DFT results

Formula; Space group; System; Functional; Remark; Result
TlPbCuSiO4; P-1, no. 2; -; Boltzmann equation in the hybrid HSE06; relaxed again to a volume 9% larger than its try's; "share of the lattice thermal conductivity that is tunnelling between modes in HSE06 at 300 K 58 %; ratio of the best direction's lattice thermal conductivity to the worst's at 300 K by the Boltzmann equation in HSE06 1.68; lattice thermal conductivity in its worst direction at 300 K by the Boltzmann equation in HSE06 0.32 W/(m K); mean width of the phonons, as a share of their frequency, in HSE06 at 300 K 7.8 %; mean lattice thermal conductivity at 300 K by the Boltzmann equation in HSE06 0.43 W/(m K)"
Ta8InSn; R-3m, no. 166; -; r²SCAN; -; "shear modulus 58 GPa; Young's modulus 158 GPa"
Bi2MnFeO6; P1; -; HSE; -; net moment 0.1 μB per atom
GaGe; Cmcm, no. 63; -; r²SCAN; -; energy of formation 0.2 eV per atom
MnSO4; Cmcm, no. 63; -; r2SCAN+U; -; bulk modulus 68 GPa
BiHfVO6; P21212, no. 18; -; r²SCAN; -; energy of formation -2.6 eV per atom
Sn13Te10S3; R3; -; r2SCAN+rVV10; -; "density 6.11 g/cm³; energy above competing phases 40 meV/atom; cohesive energy 3.35 eV/atom"
Dy2Pd2Pb; P4/mbm, no. 127; -; r²SCAN; -; "energy above competing phases -42 meV/atom; states at Fermi level 0.51 per eV per atom"
NiAu3O6; R-3m; -; r2SCAN+U; -; "density 7.33 g/cm³; energy above competing phases 47 meV/atom"
TaB; Pnma, no. 62; -; r²SCAN; -; "shear modulus 227 GPa; Young's modulus 544 GPa"
In2Si2O7; P21/c, no. 14; wavelength: 248, thickness: 2000, diameter: 80, bias: 5, gap: HSE06, bands: semilocal; AMSET (on r2SCAN's bands); -; "mobility of electrons in the photodiode 52.9 cm²/(V s); mobility of holes in the photodiode 0.6 cm²/(V s)"
Sb3AsSe5S; P3m1; -; r2SCAN+rVV10; -; volume 26 Å³ per atom